* BONH2 [P-1], (021) surface: r2SCAN+rVV10 surface energy γ 0.16 J/m^2
* orthorhombic La₆O₂₆Sr₂₁ [Imm2, orthorhombic]: r2SCAN ρ 5.50 g/cm³, decomposition energy ΔE_d (compound minus competing phases) 71 meV per atom, atomization energy per atom 5.43 eV atom⁻¹, density of states at the Fermi level 0.06 per eV per atom